| formula | space group | case | theory | remark | result | experiment |
|---|---|---|---|---|---|---|
| orthorhombic tin oxide (SnO2) | Ibam | - | r²SCAN | - | wavenumber of the lowest-lying optical phonon at the Brillouin zone centre (negative if imaginary) -91.79 cm⁻¹; mean high-frequency relative permittivity 3.413; directionally averaged long-wavelength refractive index 1.847 | SnO2 (rutile, P42/mnm): electronic permittivity 3.92 (low temperature), refractive index 2.006 |
| orthorhombic SnGe2N4 | Imma | - | HSE | - | computed Eg 2.03 eV | - |
| orthorhombic Ba2CuPdSn6 intermetallic | Amm2 | - | HSE | - | electronic density of states near the Fermi level (within about 0.4 eV) 0.302 states/eV per atom; largest normal-mode wavenumber at the simulation cell's Brillouin-zone center 170.0 cm⁻¹; ΔE_mix vs. I4mm BaPdSn3 and I4mm BaCuSn3 -1.922 meV/atom | - |
| monoclinic CoPt2Ni intermetallic | P2/m | (001)-plane biaxial strain: +2.4% | SevenNet-l3i5 (machine-learned potential) | without LO-TO splitting | highest phonon wavenumber at q = 0 (without LO–TO splitting) 248 cm⁻¹ | - |